With r²SCAN+rVV10, we obtain for TaAg<sub>3</sub>Se<sub>4</sub> (P-43m) an average volume per atom of 29.1 Å^3/atom. With r²SCAN+rVV10, we obtain for a Bi<sub>17</sub>GdTe<sub>17</sub>Se<sub>18</sub>S(001) slab (P1) (remark: may be polar) a surface energy per unit area of 0.37 J/m². Calculations on ScH<sub>2</sub>Br (Pca2<sub>1</sub>) with an optimally tuned hybrid (PBE-based, with a spin-orbit correction) yield a calculated difference between the minimum direct gap and the fundamental gap with the optimally tuned hybrid functional of 0.12 eV. Calculations on a BeOsSi(100) slab (Fdd2) with DFT (r2SCAN) yield a workfunction of 4.79 eV. Calculations on the (111) surface of HfNi4Si2 (P42/mnm) (no spin) with DFT (r2SCAN) yield a workfunction of 4.32 eV. Calculations on NbS3-I (P-1) with r²SCAN+D4 yield a B<sub>0</sub> of 43 GPa. With r²SCAN+rVV10, we obtain for As<sub>4</sub>Se<sub>3</sub>S<sub>3</sub> (Cm) an average volume per atom of 23.3 Å^3/atom. Calculations on ZnI2 (P-3m1) with hybrid DFT (HSE06) yield a calculated smallest valence-to-conduction band separation at the same k-point of 3.34 eV and a calculated fundamental gap including spin–orbit effects of 2.59 eV. Measurements on ZnI2 (I41/acd) find a band gap of 4.75 eV. Calculations on FeMg (P6/mmm) with DFT (PBEsol) yield a formation energy per atom of 0.48 eV atom⁻¹. Calculations on TiCu<sub>4</sub>S<sub>4</sub> (P-43m) with hybrid DFT (HSE06) yield a calculated smallest valence-to-conduction band separation at the same k-point of 2.64 eV, a crystallographic density D<sub>x</sub> of 4.47 g/cm3 and an energy relative to competing phases of 10 meV per atom. Calculations on Mo<sub>2</sub>NaO<sub>4</sub>F<sub>5</sub> (Ama2) with HSE06+D3 yield a calculated smallest valence-to-conduction band separation at the same k-point of 5.42 eV, a calculated fundamental gap including spin–orbit effects of 4.48 eV, a crystallographic density D<sub>x</sub> of 3.65 g/cm3 and an energy relative to competing phases of 25 meV per atom. Calculations on Al<sub>4</sub>YN<sub>5</sub> (P6<sub>3</sub>mc) with DFT (r2SCAN) yield a formation energy per atom of -1.51 eV atom⁻¹. Calculations on Th<sub>2</sub>LiN<sub>3</sub> (Immm) with DFT (PBEsol) yield a shear modulus of 74 GPa and a Young modulus of 192 GPa. Calculations on Sn5(PO4)6 (R3) with DFT (r2SCAN) yield a crystallographic density D<sub>x</sub> of 4.11 g/cm3, an energy relative to competing phases of -3 meV per atom and a cohesive energy per atom of 5.17 eV atom⁻¹. With DFT (r2SCAN), we obtain for Ag3As2O7 (P-421m) a formation energy per atom of -0.75 eV atom⁻¹. With DFT (r2SCAN), we obtain for a GaCsS<sub>2</sub>-mC16(010) slab an ionization potential of 4.92 eV. Calculations on a Ti<sub>6</sub>BiLa<sub>5</sub>Sb<sub>6</sub>O<sub>36</sub>(211) slab (C2) with DFT (r2SCAN) yield a surface energy per unit area of 1.17 J/m². With r²SCAN+rVV10, we obtain for In<sub>2</sub>TlLiSe<sub>4</sub> (R-3m) a magnetic moment of 0.00 μB/atom. Calculations on a ScCu<sub>2</sub>YS<sub>4</sub>(100) slab (P2/m) with DFT (r2SCAN) yield an ionization potential of 5.22 eV. With DFT (r2SCAN), we obtain for CoMn<sub>3</sub>Sc<sub>2</sub> (C2/m) a B<sub>0</sub> of 84 GPa. With DFT (r2SCAN), we obtain for Ir<sub>2</sub>CdSe<sub>4</sub> (Fd-3m) a B<sub>0</sub> of 100 GPa. With optB86b-vdW, we obtain for ReRu<sub>11</sub>O<sub>47</sub>Br (P1) an average volume per atom of 16.1 Å^3/atom. Calculations on LiAgZnGeO4 (Pc) with DFT (r2SCAN) yield an average volume per atom of 12.3 Å^3/atom. With DFT (r2SCAN), we obtain for AlAuO<sub>2</sub> (R-3m) a crystallographic density D<sub>x</sub> of 9.55 g/cm3, an energy relative to competing phases of 15 meV per atom and a cohesive energy per atom of 5.26 eV atom⁻¹. Calculations on Al<sub>2</sub>ScGe (I4/mmm) with DFT (r2SCAN) yield a mean E<sub>vac</sub> for a set of vacancies of 1.60 eV. With DFT (r2SCAN), we obtain for InHg<sub>2</sub>Au<sub>2</sub>Pd<sub>9</sub>Sb<sub>2</sub> (Cmmm) an energy relative to competing phases of 34 meV per atom. With DFT (r2SCAN), we obtain for TaScYb<sub>2</sub>O<sub>6</sub> (P2<sub>1</sub>/c) an average volume per atom of 12.2 Å^3/atom. Calculations on Re<sub>3</sub>Mo<sub>2</sub>O<sub>2</sub>N<sub>8</sub>H<sub>5</sub> (Cm) (scheme: MBD-FI, parts: layers) with HSE06+TS (on r²SCAN+rVV10's structures) yield an E<sub>exf</sub> (HSE06+TS) of 141.3 meV/Å². Calculations on MoNb<sub>4</sub>Ge<sub>5</sub>Sb<sub>5</sub> (P4/nmm) with DFT (r2SCAN) (remark: the magnetic order is undecided) yield a magnetic moment of 0.00 μB/atom. With DFT (r2SCAN), we obtain for Nb2PSe2 (P63/mmc) a crystallographic density D<sub>x</sub> of 6.27 g/cm3, an energy relative to competing phases of 21 meV per atom, a cohesive energy per atom of 5.29 eV atom⁻¹ and an electronic DOS g(E<sub>F</sub>) of 0.63 per eV per atom. With HSE06, as a correction to r²SCAN, we obtain for a SnCaF<sub>6</sub>(01-12) slab (R-3) (against: CdTe) a HSE06 ionization potential of 11.83 eV and an electron affinity χ calculated with HSE06 of 3.69 eV. With DFT (r2SCAN), we obtain for Ni6GaGe2Sb (Pmc21) a shear modulus of 65 GPa and a Young modulus of 171 GPa.